Within r²SCAN+rVV10, the ligand transfer F* + SiCl4 → Cl* + SiFCl3, which hands Cl to a top Li atom (originally bonded to 5 F) on LiF(100) (1.18 nm² cell) (remark: the saddle covers only a later part of the step) is found to have an interatomic Cl-Li distance in the activated complex (bond made by the reaction) of 2.44 angstrom, an interatomic Si-F distance in the activated complex (bond made by the reaction) of 1.63 angstrom, a silicon-chlorine distance in the transition-state geometry, for the bond that breaks of 2.33 angstrom, a fluorine-lithium distance in the transition-state geometry, for the bond that breaks of 3.78 angstrom and a lower bound on the imaginary frequency of the first-order saddle point of 49 cm-1.